Simulation summary

cyclo[CCHCH(O)CH2CH2CH] adsorbed on W(110) was studied in RPBE//rev-vdW-DF2 (remark: the same calculation in rev-vdW-DF2 missed its lab check), where its E_f [H2O(g)/CH4(g)/H2(g) reference] equals 6.08 eV.